Computed values

Formula	Symmetry	Method	Result
monoclinic In2Ti2O7	C2/m, monoclinic	HSE	theoretical least direct gap 4.93 eV
rhombohedral Li3ZnGa6 (10-14)	R-3m, rhombohedral	r²SCAN+rVV10	surface energy 0.7 J/m²